Computed values

Crystal & Symmetry & System & Method & Remark & WF [eV] & expt. \\
\hline
Sr$_4$GaBi & C2/c & (110) surface plane, 15.1 Å film & vdW-DF2 & doubtful: a label or description may not fit the structure that was computed & 1.48 & - \\
Ni$_3$CuAl$_2$ & Cmmm & (100) surface plane, 3.5 Å film & hybrid DFT (HSE06) & doubtful: the k-mesh, or the interpolation on it, may be too coarse & 4.49 & - \\
ZrCr$_2$Al$_4$ & I4/mmm & (101) surface plane, 7.9 Å film & DFT-LDA & - & 4.65 & - \\
ZrCd$_3$ & Pm$\bar{3}$m & (111) surface plane, 15.0 Å film & optB86b-vdW & - & 4.04 & - \\
L12 Pt$_3$Ag & Pm$\bar{3}$m & (311) surface plane, 4.8 Å film & SOGGA & - & 5.39 & - \\
Sr$_3$Ti$_2$O$_6$ & I4/mmm & (101) surface plane, 11.5 Å film & DFT (r2SCAN) & - & 1.68 & - \\
HfAuIn & Cmcm & (001) surface plane, 5.1 Å film & rev-vdW-DF2 & - & 4.15 & - \\
RuNi$_2$Cu$_2$ & R$\bar{3}$m & (0001) surface plane, 10.2 Å film & DFT (PBEsol) & - & 4.75 & - \\
GdOs$_2$Si$_2$ & I4/mmm & (100) surface plane, 8.3 Å film & DFT (r2SCAN) & - & 4.48 & - \\
FePtNi & - & slab cut parallel to the (100) plane, about 8 Å thick (on the ordered crystal's own axes), with Pd for the outermost Fe & optB86b-vdW & - & 5.42 & - \\
D023 zirconium trialuminide & I4/mmm & (100) surface plane, 6.0 Å film & DFT (PBEsol) & - & 4.36 & ZrAl3 (phase not stated): work function 3.31 eV (1400 K, approximate) \\
U$_2$Pt$_2$In & P4/mbm & (100) surface plane, 7.7 Å film & PBEsol+D3(BJ)-ATM & not the ground state & 3.45 & - \\
Ti4Fe5Ga & P4/mmm & (101) surface, 11.4 Å film & DFT (r2SCAN) & doubtful & 3.82 & - \\
SmCoSb2 & P4/nmm & (100) surface, 8.6 Å film & DFT (PBEsol) & - & 3.72 & - \\
CaNiPN & P4/nmm & (100) surface plane, 7.2 Å film & DFT (PBEsol) & - & 3.31 & - \\
Fe$_3$PtNi$_2$ & P4/mmm & (110) surface plane, 5.5 Å film & DFT-LDA & - & 4.75 & - \\
Co$_2$Pt & - & slab cut parallel to the (001) plane, about 11 Å thick, with Fe for the outermost Co & HISS & doubtful: the cells may be in different spin or electronic states, so their differences needn't come from the stated change & 4.87 & - \\
PdNi & - & (11-20) film, about 8 Å thick & GAM & - & 4.50 & - \\
MnFe$_3$Co & - & slab cut parallel to the (010) plane, about 8 Å thick (on the ordered crystal's own axes), with Ni for the outermost Mn & hybrid DFT (HSE06) & doubtful & 4.78 & - \\
TaNbNi & Fddd & (100) surface plane, 3.8 Å film & SG4 & - & 4.29 & - \\
YCu$_4$Zn$_2$ & I4/mmm & (101) surface plane, 7.8 Å film & DFT (r2SCAN) & - & 4.59 & - \\
Ag$_2$Cu$_5$ & I4/mmm & (001) surface plane, 11.9 Å film & vdW-DF2 & - & 4.71 & - \\
Mg$_2$RhSi & P6$_3$/mmc & (10$\bar{1}$0) surface plane, 10.8 Å film & rev-vdW-DF2 & - & 3.68 & - \\
IrCo2Ni & P-6m2 & (11-20) surface, 3.9 Å film & HSE03 & - & 4.37 & - \\
MnCoPtGa & - & slab cut parallel to the (110) plane, about 8 Å thick, with Ni for the outermost Co & DFT (r2SCAN) & - & 4.75 & - \\
NbAu$_2$Ag & P4/mmm & (110) surface plane, 6.1 Å film & DFT (PBEsol) & - & 4.69 & - \\
Ca$_2$BiS & R$\bar{3}$m & (11$\bar{2}$0) surface plane, 8.0 Å film & r2SCAN+SOC & - & 3.40 & - \\
ZnIr$_2$Sn$_2$ & P$\bar{3}$m1 & (10$\bar{1}$0) surface plane, 11.3 Å film & r2SCAN+rVV10 & doubtful & 4.71 & - \\
L12-ordered AgCu$_3$ & - & (111) surface plane, 4.3 Å film & DFT (PBEsol) & doubtful & 4.82 & - \\
LaAlSi$_2$ & P$\bar{3}$m1 & (11$\bar{2}$0) surface plane, 10.4 Å film & rev-vdW-DF2 & - & 3.73 & - \\
SrRhAs & P2$_1$3 & (001) surface plane, 9.7 Å film & hybrid DFT (HSE06) & - & 3.49 & - \\
Sr$_2$Ag$_3$In$_6$ & P$\bar{6}$2m & (10$\bar{1}$0) surface plane, 21.9 Å film & hybrid DFT (HSE06) & - & 3.38 & - \\